{"compound": "m-HfO2", "system": "carbon–silicon complex (C_O–Si_Hf), charge +2, on the O site with 3 Hf at 2.04 to 2.14 Å", "method": "r2SCAN", "Bader charge on a single O atom at 5.3 Å from the defect centre [e]": -1.33}
{"compound": "a-Al2O3 (7.2 OH/nm²)", "system": "surface O atom (bonded to H and Al, and to Si of the adsorbate; 0.5 Å below the adsorbate-free surface's top heavy atom) beside intact adsorbed SiBr4, coverage 0.90 per nm²", "method": "r²SCAN on r²SCAN+rVV10 geometries", "remark": "one small patch, and a learned potential made the glass; the surface is metastable, as it has a lower form; at best metastable, as a reacted form is lower", "Bader effective charge of oxygen in the ground state [e]": -1.53, "atoms-in-molecules (AIM) charge on O with the core vacancy present and its charge counted [e]": -0.95}
{"compound": "a-SiO2 (4.1 OH/nm²)", "system": "O atom (in a molecule with no bond to the surface; bonded to C; accepting 2 H bonds from O) of intact adsorbed acetylacetone (enol), coverage 0.69 per nm²", "method": "r²SCAN on r²SCAN+rVV10 geometries", "remark": "one small patch, and a learned potential made the glass; the surface is metastable, as it has a lower form", "Bader effective charge of oxygen in the ground state [e]": -1.21, "atoms-in-molecules (AIM) charge on O with the core vacancy present and its charge counted [e]": -0.72, "core-hole-induced increase in the adsorbate's Bader electron count (overestimates CT)": 0.08}